Relaxed structures from a DFT study of these cases:
- the sublimation Li2(hmds)2(C5H10O)2(s) → Li2(hmds)2(C5H10O)2(g) (C5H10O has SMILES C1CCOCC1); molecular crystal
- the sublimation 1/2 Li2(hmds)2(C5H10O)2(s) → LiC11H28NOSi2(g) (C5H10O has SMILES C1CCOCC1); molecular crystal
- solid Li2(hmds)2(C5H10O)2 (C5H10O has SMILES C1CCOCC1); molecular crystal
- gaseous Li2(hmds)2(C5H10O)2 (C5H10O has SMILES C1CCOCC1)
- gaseous LiC11H28NOSi2, the monomer of Li2(hmds)2(C5H10O)2 (C5H10O has SMILES C1CCOCC1)

They can include metastable forms, forms that only their symmetry keeps from distorting, and reference structures, such as a clean host or a free molecule. Many lattices were held, and may come from another functional.

The crystal (LiC11H28NOSi2), relaxed in rev-vdW-DF2 with the lattice free:
{"group": "P2_1/c", "cell": {"a": 9.185, "b": 19.6, "c": 17.699, "beta": 99.24}, "sites": [["C", "4e", 0.011, 0.0134, 0.1362], ["C", "4e", 0.016, 0.2009, 0.297], ["C", "4e", 0.0651, 0.027, 0.3561], ["C", "4e", 0.1008, 0.1252, 0.931], ["C", "4e", 0.1086, 0.5728, 0.9357], ["C", "4e", 0.1226, 0.7249, 0.3682], ["C", "4e", 0.1459, 0.6659, 0.7532], ["C", "4e", 0.1863, 0.2031, 0.5383], ["C", "4e", 0.2292, 0.0428, 0.3661], ["C", "4e", 0.2695, 0.175, 0.1424], ["C", "4e", 0.2745, 0.5604, 0.95], ["C", "4e", 0.2823, 0.5005, 0.4678], ["C", "4e", 0.2944, 0.7334, 0.065], ["C", "4e", 0.3073, 0.0157, 0.4431], ["C", "4e", 0.3279, 0.6903, 0.5609], ["C", "4e", 0.3312, 0.0076, 0.6641], ["C", "4e", 0.3526, 0.5858, 0.2993], ["C", "4e", 0.3931, 0.7008, 0.1334], ["C", "4e", 0.4419, 0.535, 0.6931], ["C", "4e", 0.4456, 0.217, 0.3687], ["C", "4e", 0.4521, 0.1967, 0.6642], ["C", "4e", 0.4918, 0.6792, 0.5614], ["H", "4e", 0.0069, 0.0416, 0.2992], ["H", "4e", 0.0137, 0.0545, 0.4], ["H", "4e", 0.0185, 0.5616, 0.3377], ["H", "4e", 0.0314, 0.1131, 0.9747], ["H", "4e", 0.0374, 0.1607, 0.8901], ["H", "4e", 0.0567, 0.0267, 0.0842], ["H", "4e", 0.0572, 0.5486, 0.9816], ["H", "4e", 0.0706, 0.6778, 0.3851], ["H", "4e", 0.0748, 0.2233, 0.5179], ["H", "4e", 0.0756, 0.221, 0.3517], ["H", "4e", 0.0806, 0.6274, 0.9338], ["H", "4e", 0.0824, 0.159, 0.2786], ["H", "4e", 0.0893, 0.679, 0.1918], ["H", "4e", 0.0954, 0.627, 0.7122], ["H", "4e", 0.1006, 0.5107, 0.6765], ["H", "4e", 0.136, 0.7403, 0.9177], ["H", "4e", 0.1635, 0.1498, 0.1217], ["H", "4e", 0.1768, 0.725, 0.0685], ["H", "4e", 0.1822, 0.147, 0.5317], ["H", "4e", 0.1981, 0.1529, 0.9605], ["H", "4e", 0.204, 0.6388, 0.8037], ["H", "4e", 0.2282, 0.5015, 0.5191], ["H", "4e", 0.2312, 0.6917, 0.7264], ["H", "4e", 0.2339, 0.7114, 0.3571], ["H", "4e", 0.2394, 0.5264, 0.1404], ["H", "4e", 0.2404, 0.6069, 0.2838], ["H", "4e", 0.2435, 0.0984, 0.362], ["H", "4e", 0.2591, 0.2232, 0.4996], ["H", "4e", 0.2658, 0.6674, 0.5085], ["H", "4e", 0.2677, 0.0438, 0.4902], ["H", "4e", 0.2761, 0.0189, 0.3188], ["H", "4e", 0.2943, 0.6631, 0.61], ["H", "4e", 0.3071, 0.5537, 0.4543], ["H", "4e", 0.3078, 0.0585, 0.6382], ["H", "4e", 0.3098, 0.155, 0.2003], ["H", "4e", 0.3161, 0.7085, 0.0117], ["H", "4e", 0.3198, 0.5799, 0.0075], ["H", "4e", 0.3267, 0.5898, 0.9082], ["H", "4e", 0.3482, 0.1577, 0.1053], ["H", "4e", 0.3631, 0.7198, 0.1876], ["H", "4e", 0.3638, 0.0015, 0.2123], ["H", "4e", 0.3723, 0.1991, 0.3172], ["H", "4e", 0.3791, 0.6448, 0.1335], ["H", "4e", 0.3881, 0.0265, 0.9836], ["H", "4e", 0.389, 0.5951, 0.3608], ["H", "4e", 0.41, 0.1933, 0.4197], ["H", "4e", 0.4172, 0.5359, 0.63], ["H", "4e", 0.4174, 0.586, 0.7143], ["H", "4e", 0.4265, 0.6155, 0.2684], ["H", "4e", 0.427, 0.0248, 0.4495], ["H", "4e", 0.4314, 0.5115, 0.1439], ["H", "4e", 0.4624, 0.1413, 0.6562], ["H", "4e", 0.4736, 0.2018, 0.9904], ["H", "4e", 0.4782, 0.1248, 0.9357], ["H", "4e", 0.4794, 0.7221, 0.8734], ["H", "4e", 0.4973, 0.7084, 0.7763], ["Li", "4e", 0.1034, 0.0944, 0.7106], ["Li", "4e", 0.2786, 0.1604, 0.8002], ["N", "4e", 0.1491, 0.195, 0.7043], ["N", "4e", 0.2346, 0.06, 0.8059], ["O", "4e", 0.0389, 0.5453, 0.863], ["O", "4e", 0.4207, 0.2102, 0.8718], ["Si", "4e", 0.0134, 0.7322, 0.7812], ["Si", "4e", 0.1575, 0.0432, 0.8862], ["Si", "4e", 0.2547, 0.2284, 0.6415], ["Si", "4e", 0.3608, 0.0077, 0.7734]]}

A free molecule (22 C, 56 H, 2 Li, 2 N, 2 O and 4 Si atoms), relaxed in rev-vdW-DF2:
88
pbc="F F F"
H 0.669 -2.177 3.023
H 1 -3.86 2.507
H 2.221 -4.173 0.438
H 2.697 -2.699 -0.466
H -1.699 3.366 0.33
H -1.418 4.343 -1.146
H -1.352 3.171 -3.264
H -1.562 1.39 -3.225
H 2.496 -3.281 4.404
H 3.057 -1.823 3.56
H 4.67 -3.803 0.688
H 4.387 -2.144 1.258
H -4.052 2.971 -0.324
H -3.742 4.719 -0.35
H -3.959 1.65 -2.652
H -3.615 2.585 -4.123
H 3.499 -4.738 2.666
H 4.749 -3.62 3.238
H -4.999 3.908 -2.427
H -3.454 4.686 -2.813
H 1.023 -2.6 -4.199
H 1.707 -3.325 -2.726
H 0.228 -3.998 -3.447
H -0.079 -3.679 -0.35
H -1.35 -2.526 0.113
H -1.677 -3.755 -1.117
H -2.577 -0.919 -2.617
H -1.56 -0.918 -4.082
H -2.352 -2.417 -3.548
H 1.715 -0.56 -4.71
H 0.524 0.75 -4.534
H 2.258 1.129 -4.642
H 2.651 2.632 -2.052
H 0.901 2.731 -2.322
H 1.536 2.312 -0.716
H 3.66 -0.331 -0.908
H 3.538 -1.366 -2.357
H 4.207 0.277 -2.488
H -3.267 0.682 -0.2
H -2.898 -1.054 -0.098
H -4.209 -0.368 0.877
H -1.806 -2.241 2.589
H -1.55 -1.189 4.005
H -3.197 -1.497 3.406
H -2.297 1.912 3.786
H -2.915 2.527 2.238
H -3.87 1.357 3.176
H 2.741 -0.074 1.914
H 2.687 1.298 0.784
H 3.181 1.554 2.466
H 0.623 3.607 1.262
H -0.494 3.549 2.649
H 1.254 3.739 2.917
H -0.307 1.092 4.688
H 0.885 -0.185 4.368
H 1.429 1.46 4.768
O 1.669 -2.34 1.255
O -1.625 2.289 -1.398
Li 0.641 -0.919 0.447
Li -0.603 0.875 -0.571
C 1.429 -2.841 2.59
C 2.628 -3.145 0.535
C -2.005 3.505 -0.716
C -1.929 2.339 -2.81
C 2.713 -2.861 3.408
C 3.969 -3.166 1.253
C -3.499 3.767 -0.851
C -3.421 2.533 -3.038
C 3.796 -3.673 2.689
C -3.907 3.801 -2.328
C 0.764 -3.058 -3.232
C -0.905 -3.062 -0.741
C -1.842 -1.506 -3.192
C 1.529 0.412 -4.228
C 1.685 2.162 -1.798
C 3.434 -0.331 -1.988
C -3.193 -0.173 0.492
C -2.154 -1.323 3.092
C -2.844 1.628 2.873
C 2.482 0.993 1.822
C 0.499 3.233 2.292
C 0.666 0.886 4.215
N 0.468 -0.54 -1.522
N -0.43 0.496 1.4
Si -0.314 -1.93 -2.153
Si 1.695 0.337 -2.34
Si -2.029 0.184 1.949
Si 0.701 1.349 2.374

A free molecule (22 C, 56 H, 2 Li, 2 N, 2 O and 4 Si atoms), relaxed in rev-vdW-DF2:
88
pbc="F F F"
H 0.723 -2.188 3.008
H 0.974 -3.886 2.493
H 2.073 -4.257 0.369
H 2.549 -2.807 -0.575
H -1.552 3.436 0.383
H -1.311 4.394 -1.112
H -1.376 3.207 -3.221
H -1.636 1.433 -3.159
H 2.584 -3.34 4.305
H 3.147 -1.907 3.418
H 4.544 -3.964 0.487
H 4.344 -2.292 1.053
H -3.943 3.106 -0.16
H -3.584 4.845 -0.214
H -3.996 1.767 -2.48
H -3.692 2.682 -3.972
H 3.448 -4.843 2.533
H 4.762 -3.761 3.028
H -4.958 4.056 -2.224
H -3.411 4.786 -2.687
H 0.704 -2.655 -4.232
H 1.442 -3.396 -2.793
H -0.099 -4.019 -3.426
H -0.243 -3.682 -0.331
H -1.43 -2.469 0.199
H -1.883 -3.681 -1.007
H -2.732 -0.821 -2.478
H -1.79 -0.867 -3.992
H -2.616 -2.331 -3.412
H 1.497 -0.658 -4.773
H 0.357 0.691 -4.562
H 2.096 1.014 -4.741
H 2.661 2.511 -2.174
H 0.908 2.681 -2.39
H 1.577 2.248 -0.801
H 4.101 0.096 -2.663
H 3.597 -0.479 -1.057
H 3.374 -1.518 -2.49
H -3.23 0.795 -0.07
H -2.945 -0.956 0.056
H -4.178 -0.184 1.068
H -1.416 -1.099 4.086
H -3.097 -1.351 3.557
H -1.768 -2.151 2.69
H -2.045 2.027 3.868
H -2.711 2.653 2.345
H -3.666 1.53 3.337
H 2.816 -0.171 1.764
H 2.771 1.217 0.654
H 3.351 1.429 2.315
H 0.814 3.586 1.211
H -0.232 3.579 2.654
H 1.535 3.701 2.831
H -0.047 1.121 4.69
H 1.081 -0.201 4.322
H 1.704 1.423 4.689
O 1.625 -2.399 1.193
O -1.59 2.346 -1.338
Li 0.615 -0.945 0.426
Li -0.586 0.9 -0.546
C 1.439 -2.881 2.543
C 2.519 -3.242 0.433
C -1.902 3.577 -0.649
C -1.956 2.395 -2.735
C 2.762 -2.935 3.294
C 3.894 -3.3 1.081
C -3.392 3.883 -0.718
C -3.45 2.632 -2.897
C 3.78 -3.788 2.529
C -3.866 3.918 -2.175
C 0.483 -3.098 -3.248
C -1.059 -3.027 -0.677
C -2.052 -1.44 -3.087
C 1.361 0.323 -4.292
C 1.685 2.084 -1.886
C 3.326 -0.477 -2.126
C -3.171 -0.049 0.638
C -2.062 -1.218 3.2
C -2.645 1.757 2.985
C 2.6 0.907 1.697
C 0.729 3.222 2.249
C 0.895 0.876 4.174
N 0.376 -0.565 -1.537
N -0.346 0.521 1.416
Si -0.492 -1.924 -2.122
Si 1.601 0.255 -2.412
Si -1.93 0.275 2.038
Si 0.862 1.333 2.332

A free molecule (11 C, 28 H, 1 Li, 1 N, 1 O and 2 Si atoms), relaxed in rev-vdW-DF2:
44
pbc="F F F"
H 3.305 2.311 -0.646
H 2.722 3.387 0.662
H 0.67 2.763 1.8
H -0.126 1.232 1.281
H 4.704 2.102 1.455
H 3.919 0.57 1.011
H 1.051 1.005 3.52
H 1.676 -0.107 2.288
H 2.951 2.564 3.151
H 3.608 0.947 3.454
H -3.911 -0.422 -0.298
H -3.185 1.096 0.271
H -4.259 1.099 -1.154
H -1.009 2.564 -1.441
H -0.487 1.86 -3.007
H -2.115 2.505 -2.815
H -1.787 -0.801 -4.026
H -3.029 -1.628 -3.064
H -3.391 -0.05 -3.805
H -2.484 -3.321 -1.082
H -1.036 -3.591 -2.078
H -1.217 -4.434 -0.517
H 1.456 -3.425 0.56
H 1.756 -2.659 -1.019
H 1.887 -1.703 0.478
H -0.707 -1.222 2.206
H -2.291 -1.733 1.586
H -1.106 -2.955 2.11
Li 0.663 0.714 -1.082
N -0.667 -0.551 -0.978
O 1.565 1.713 0.241
C 2.866 2.33 0.362
C 0.84 1.709 1.504
C 3.729 1.594 1.378
C 1.615 0.957 2.574
C 3.022 1.541 2.736
C -3.469 0.532 -0.633
C -1.33 1.935 -2.293
C -2.605 -0.64 -3.304
C -1.393 -3.48 -1.041
C 1.309 -2.5 -0.023
C -1.218 -1.986 1.594
Si -1.967 0.215 -1.743
Si -0.526 -2.037 -0.174

A free molecule (11 C, 28 H, 1 Li, 1 N, 1 O and 2 Si atoms), relaxed in rev-vdW-DF2:
44
pbc="F F F"
H -1.18 -2.392 -1.529
H -2.247 -3.478 -0.583
H -1.708 -3.891 1.696
H -0.271 -3.086 2.395
H -3.37 -1.264 -0.958
H -1.968 -0.428 -0.247
H -2.441 -2.049 3.206
H -1.422 -0.888 2.332
H -3.855 -2.397 1.201
H -3.742 -0.653 1.499
H -1.137 2.492 -1.589
H 0.379 3.412 -1.472
H -0.279 2.993 -3.07
H 2.374 1.755 -3.863
H 3.09 2.089 -2.267
H 3.112 0.436 -2.917
H 0.41 -1.198 -3.168
H -1.125 -0.347 -2.827
H -0.102 0.162 -4.185
H -0.14 3.02 1.115
H -0.812 1.594 1.929
H 0.424 2.586 2.747
H 2.139 0.145 3.23
H 0.972 -0.928 2.472
H 2.681 -0.924 1.929
H 3.876 1.603 0.49
H 2.861 3.035 0.218
H 3.306 2.573 1.876
Li 0.79 -1.407 0.112
N 1.003 0.334 -0.452
O -0.608 -2.678 0.419
C -1.678 -2.529 -0.559
C -1.143 -2.94 1.741
C -2.572 -1.352 -0.201
C -2.034 -1.799 2.212
C -3.158 -1.538 1.203
C -0.139 2.622 -2.04
C 2.505 1.354 -2.844
C -0.079 -0.208 -3.147
C 0.114 2.173 1.772
C 1.844 -0.281 2.257
C 3.022 2.174 0.888
Si 0.843 0.999 -2.007
Si 1.466 1.102 0.986
